Simulation summary

When TiGeO4 [F-43m, No. 216] (at a pressure of 3 GPa) is calculated with rigid-ion Morse (force field) (remark: without LO-TO splitting), the highest-frequency Γ mode without LO–TO splitting is 1087 1/cm.

We ran PBEsol on ZnCa2As2 [I4/mmm, No. 139] (remark: doubtful: the cell is unstable against strain in DFT) and found that its C11 is 82.04 GPa, its C12 is 28.57 GPa, its C13 is 7.13 GPa, its C33 is 97.02 GPa and its C44 is -5.38 GPa.

When Pt3PbCaO8 [R3m, No. 160] (uniaxial ε_[11-20] = +3%, ε_⊥ = 0) is calculated with LDA, the average distance from each atom to its closest neighbor is 2.073 Å, the shortest Pt nearest-neighbour distance is 2.017 Å and the d_max from Pt to its first coordination shell is 2.046 Å.

When VN [P6_3/mmc, No. 194] (+0.5% biaxial strain parallel to (0001)) is calculated with PET-OMat-S (machine-learned potential), the energy relative to the unstrained structure is 0.868 meV/atom and the mean in-plane stress σ_∥ (positive = tensile) is 3.182 GPa.